{"compound": "monoclinic HfO₂", "space_group": "P2₁/c", "system": "(010) slab, 5.2 Å thin film", "method": "HSE06@PBE", "computed band gap [eV]": 3.46, "measured": "bulk HfO2 (monoclinic, P21/c): band gap 5.8 eV"}
{"compound": "ilmenite-type LiNbO₃", "space_group": "R3̄", "method": "B3LYP+D3(BJ)-ATM", "computed band gap [eV]": 5.83, "measured": "LiNbO3 (R3c): band gap 4.0 eV (approximate)"}